{"formula": "tetragonal gallium nitride (GaN)", "sg": "P42/mnm, no. 136", "case": "under 12 GPa pressure", "experiment": "GaN (2H, P63mc) at ambient pressure: band gap = 3.4 eV", "xc": "GW (G₀W₀@HSE06)", "calculated Eg [eV]": 4.0}
{"formula": "hexagonal TeAsCl", "sg": "P63mc, no. 186", "xc": "r2SCAN+D3(BJ)", "lowest optical-branch frequency at the BZ center (negative for an imaginary mode) [1/cm]": 24.56}
{"formula": "monoclinic K3BrCl2F6", "sg": "C2/m, no. 12", "xc": "PBEsol", "remark": "doubtful", "hole effective mass (harmonic mean over directions) [m_0]": 3.420}
{"formula": "tetragonal SrTiPd2Al", "sg": "I-4m2, no. 119", "xc": "MACE-MPA-0 (machine-learned potential)", "G_Hill [GPa]": 24.65, "Young's modulus E in the Hill approximation [GPa]": 65.68, "C11 [GPa]": 96.07, "C12 [GPa]": 53.24, "C13 [GPa]": 53.46, "C33 [GPa]": 77.66}